Calculated properties

Calculations on Ga2ZnAgSr in I-4m2 with DFT (r2SCAN) yield an interband part of Im ε(ω) at a photon energy of 0.5 eV of 55, an interband part of Im ε(ω) at a photon energy of 0.75 eV of 24, an interband part of Im ε(ω) at a photon energy of 1 eV of 15, an interband part of Im ε(ω) at a photon energy of 1.25 eV of 15, an interband part of Im ε(ω) at a photon energy of 1.5 eV of 15 and an interband part of Im ε(ω) at a photon energy of 2 eV of 16.
Calculations on BaAg6In4 in P-6 with DFT (r2SCAN) yield an interband part of Im ε(ω) at a photon energy of 0.5 eV of 107, an interband part of Im ε(ω) at a photon energy of 0.75 eV of 61, an interband part of Im ε(ω) at a photon energy of 1 eV of 39, an interband part of Im ε(ω) at a photon energy of 1.25 eV of 28, an interband part of Im ε(ω) at a photon energy of 1.5 eV of 19 and an interband part of Im ε(ω) at a photon energy of 2 eV of 10.
With DFT (r2SCAN), we obtain for Zn2IrMo in P4mm an interband part of Im ε(ω) at a photon energy of 3 eV of 28 and an interband part of Im ε(ω) at a photon energy of 5 eV of 10.
With DFT (r2SCAN), we obtain for Zn3Rh4Ti in I4/mmm an interband part of Im ε(ω) at a photon energy of 0.5 eV of 30, an interband part of Im ε(ω) at a photon energy of 0.75 eV of 37, an interband part of Im ε(ω) at a photon energy of 1 eV of 33, an interband part of Im ε(ω) at a photon energy of 1.25 eV of 29, an interband part of Im ε(ω) at a photon energy of 1.5 eV of 26 and an interband part of Im ε(ω) at a photon energy of 2 eV of 24.
Calculations on ZnAg6Mg5 in Immm with DFT (r2SCAN) yield an interband part of Im ε(ω) at a photon energy of 3 eV of 5.2 and an interband part of Im ε(ω) at a photon energy of 5 eV of 2.3.
With DFT (r2SCAN), we obtain for Au5Cu2La5 in C2/m an interband part of Im ε(ω) at a photon energy of 3 eV of 6.8 and an interband part of Im ε(ω) at a photon energy of 5 eV of 7.2.
Calculations on CaRhSb2 in P4/nmm with DFT (r2SCAN) yield an interband part of Im ε(ω) at a photon energy of 0.5 eV of 32, an interband part of Im ε(ω) at a photon energy of 0.75 eV of 27, an interband part of Im ε(ω) at a photon energy of 1 eV of 40, an interband part of Im ε(ω) at a photon energy of 1.25 eV of 22, an interband part of Im ε(ω) at a photon energy of 1.5 eV of 14 and an interband part of Im ε(ω) at a photon energy of 2 eV of 16.
Calculations on platinum monosilicide in R-3m with DFT (r2SCAN) yield an interband part of Im ε(ω) at a photon energy of 3 eV of 7.2 and an interband part of Im ε(ω) at a photon energy of 5 eV of 7.9.